Calculated properties

Compound, Space group, Functional, Remark, me* [m₀]
LiCuHf₂Se₅, "Cmcm, orthorhombic", DFT (PBE), -, 0.51
Sn2Ge2Se2TeS, Pm, optB88-vdW, -, 0.30
ZrNI, R-3m, PBE+D3(BJ), -, 0.89
CaMgC₄, "Cm, monoclinic", LAK, -, 0.52
BaSrHf2O6, I-42m, DFT (PBE), -, 0.62
B2 cesium chloride, -, DFT (PBE), -, 0.55
NaInTe₂, "I4/mcm, tetragonal", PBEsol+D3(BJ), -, 0.24
Y₄S₃O₃, "Pnc2, orthorhombic", DFT-LDA, -, 0.91
ScAlIn₂O₆, "Cm, monoclinic", r2SCAN meta-GGA, -, 0.33
Ga₂TeSe, "P3m1, trigonal", DFT-LDA, doubtful: the gap is so narrow that the bands may be inverted, 0.08
Hf4S4Te3Se, P1, r2SCAN+D3(BJ), doubtful: the gap is so narrow that the bands may be inverted, 0.53
Cs₄HFI₂, "Cmmm, orthorhombic", BLYP, -, 0.56